Computed values

crystal; symmetry; case; theory; result
Ni3RhGa3Ge; R3; (3-1-21) surface; DFT-r2SCAN; ΔE_ads of undissociated CH4 at the r²SCAN level -0.14 eV
orthorhombic Zr3Cu4Si4; Immm, no. 71; (121) face; DFT-r2SCAN; ΔE_ads of undissociated CH4 at the r²SCAN level -0.27 eV
orthorhombic Sc3Cu4Si4; Immm, no. 71; (121) face; DFT-r2SCAN; ΔE_ads of undissociated CH4 at the r²SCAN level -0.25 eV
tetragonal ThNi2B2C; I4/mmm, no. 139; (112) face; DFT-r2SCAN; "ΔE_ads of undissociated CH4 at the r²SCAN level -0.25 eV; r²SCAN co-adsorption energy of adjacent CH4 fragments 0.14 eV"
tetragonal ThCo2Ge2; I4/mmm, no. 139; (103) face; DFT-r2SCAN; ΔE_ads of undissociated CH4 at the r²SCAN level -0.18 eV
NiIrGaGe; R3; (10-11) surface; DFT-r2SCAN; ΔE_ads of undissociated CH4 at the r²SCAN level -0.14 eV
tetragonal Zr2Rh2In; P4/mbm, no. 127; (201) face; DFT-r2SCAN; ΔE_ads of undissociated CH4 at the r²SCAN level -0.22 eV
RhCu6Au; Fm-3m; (111) surface; DFT-r2SCAN; "ΔE_ads of undissociated CH4 at the r²SCAN level -0.13 eV; r²SCAN co-adsorption energy of adjacent CH4 fragments 0.11 eV"